Simulation summary

According to r2SCAN, La:HfO₂, monoclinic P21/c, with 12.5% of the cations replaced by La in a cluster of neighbouring sites and compensating vacancies on 3.12% of the O sites (stress-free, Hf28La4O62 cell) (remark: not checked against measurements; the polar phase is strongly distorted) has an energy referenced to the polar Pca21 structure of -18.9 meV per formula unit.

According to PBEsol, tetragonal (P42/nmc) HfO2 with Si on 3.12% of the cation sites and Sn on 3.12% of the cation sites (stress-free, one quasi-random Hf30SiSnO64 cell) (remark: the same calculation in r2SCAN+rVV10 missed its lab check; the tetragonal cell is distorted, and is tetragonal only on average) has an energy referenced to the polar Pca21 structure of 18.0 meV per formula unit.